Crystal	Space group	System	Functional	Separation of the neighboring carbon atoms pulled apart most under tensile loading to 12.5% strain [Å]	Separation of the neighboring carbon atoms pulled apart most under tensile loading to 13.2% strain [Å]	Separation of the neighboring carbon atoms pulled apart most under tensile loading to 13.8% strain [Å]	Separation of the neighboring carbon atoms pulled apart most under tensile loading to 14.4% strain [Å]	Separation of the neighboring carbon atoms pulled apart most under tensile loading to 15% strain [Å]
C	Fd-3m	relaxed [111] tensile loading at a fixed hydrostatic pressure of 4 GPa, with the pressurized crystal as the stress and strain reference	r²SCAN	1.782	1.803	1.820	1.838	1.870